Calculations on CoPd14Tl5BH4 (space group P4/m) (double counting: fixed, bands: r2scan, kelvin: 600) with r2SCAN+DMFT at 600 K with a fixed double counting yield a smaller of the magnetic-ion shares of the valence and conduction band edge states in DMFT, taken as 0 when no gap exists or a wide band sets it of 0.00 %.
With r2SCAN+U+rVV10, we obtain for SnVO2 (space group P-1) an average volume per atom of 15.4 Å^3/atom.
With r²SCAN, we obtain for OsNa2F7 (space group P2_1/c, #14) an E_form of -2.43 eV atom⁻¹.
With r²SCAN, we obtain for Al3AgO5 (space group Cm, #8) a density ρ of 4.93 g/cm3, an energy relative to competing phases of 47 meV/atom and a cohesive energy of the solid of 5.85 eV atom⁻¹.
Calculations on BSe (space group R-3m) with r2SCAN+rVV10 yield an incompressibility of 51 GPa.
Calculations on Ni2Au2Se5 (space group Pca21) with r2SCAN+rVV10 yield an average volume per atom of 18.6 Å^3/atom.
With r²SCAN, we obtain for CeSm2Ru2 (space group C2/c) (remark: 4f moments left out) a net magnetization of 0.00 μB per atom.
Calculations on Sr5GeAs2 (space group Pnma, #62) with r²SCAN yield a density ρ of 3.55 g/cm3, an energy relative to competing phases of 161 meV/atom and a cohesive energy of the solid of 3.25 eV atom⁻¹.
With r2SCAN+U, we obtain for MnFeF5 (space group C2/c) a highest magnetic moment on any atom of 4.13 μB and an energy of the lowest non-ferromagnetic order relative to the ferromagnetic state of -83 meV per magnetic atom.
With r²SCAN, we obtain for Fe4Mo3NbSi3P (space group Pm, #6) an average volume per atom of 13.0 Å^3/atom.
Calculations on Ti2CrN4 (space group Fd-3m, #227) with r²SCAN yield a modulus of rigidity of 123 GPa and a Young's modulus of 316 GPa.
Calculations on Ba4KB3N6 (space group Im-3m, #229) with HSE06 yield a calculated direct band gap of 3.67 eV.
Calculations on TaMgBaN3 (space group C2/c, #15) (no spin) with r²SCAN yield a density ρ of 7.27 g/cm3 and a cohesive energy of the solid of 5.67 eV atom⁻¹.
Calculations on chalcopyrite InLiTe2(110) surface (space group I-42d, #122) with r²SCAN yield an ionisation energy of 5.85 eV.
Calculations on SnAlMn4Ge (space group C2/m, #12) with r²SCAN yield an E_form of -0.10 eV atom⁻¹.
With r²SCAN, we obtain for CoMnN2 (space group I-42d) a net magnetization of 0.00 μB per atom.
With derived from DFT (r2SCAN), we obtain for ReSi18N30H11 (space group P1, #1) a band gap of the r2SCAN starting point for G0W0 of 2.96 eV.
Calculations on Ba2Mn2O5 (space group I41/amd) with r²SCAN yield an E_form of -2.48 eV atom⁻¹.
Calculations on Fe2SBr2 (space group C2/m, #12) with r2SCAN+rVV10 yield an average volume per atom of 22.4 Å^3/atom.
With r2SCAN+rVV10, we obtain for InCu2BiTe4 (space group I-4, #82) a calculated direct band gap of 0.84 eV.
Calculations on TaMnO4 (space group I4_1md, #109) with r2SCAN+U yield a calculated bandgap energy of 1.35 eV.
With r2SCAN+rVV10, we obtain for ZnBiLaO4 (space group C222_1, #20) (no spin) a calculated bandgap energy of 2.59 eV.
With r²SCAN, we obtain for Ti2Al4C5 (space group R-3m) a modulus of rigidity of 132 GPa and a Young's modulus of 324 GPa.
With r2SCAN+rVV10, we obtain for Hf3P4 (space group Cmmm, #65) a density ρ of 7.85 g/cm3, an energy relative to competing phases of 153 meV/atom, a cohesive energy of the solid of 6.02 eV atom⁻¹ and a D(E_F) of 0.27 per eV per atom.
Calculations on CuLiP2N4 (space group I-4, #82) with r²SCAN yield a calculated bandgap energy of 2.08 eV.
With r²SCAN, we obtain for Zr2Cr3Bi (space group P21/m) an average volume per atom of 19.1 Å^3/atom.
With r²SCAN, we obtain for Fe3MnB2 (space group Fdd2, #43) an incompressibility of 197 GPa.
Calculations on Mg3Au2Al5 (space group C2/m) with r²SCAN yield a density ρ of 5.44 g/cm3, an energy relative to competing phases of 28 meV/atom, a cohesive energy of the solid of 3.29 eV atom⁻¹ and a D(E_F) of 0.24 per eV per atom.
With G0W0 from r2SCAN, before the exciton, we obtain for NbLi3O4 (space group P4_122, #91) a one-shot GW bandgap before subtracting the exciton binding energy of 6.16 eV.
Calculations on BF6P (space group Pna2_1, #33) with r2SCAN+rVV10 yield an average volume per atom of 14.3 Å^3/atom.
Measurements on W3O8 (phase not stated) find a formation enthalpy of -2232.2 kJ/mol (298 K). Calculations on W3O8 (space group P2/c, #13) with r2SCAN+U yield an E_form of -2.07 eV atom⁻¹.
Calculations on AlAgSr (space group C2/m, #12) with r²SCAN yield an average volume per atom of 25.4 Å^3/atom.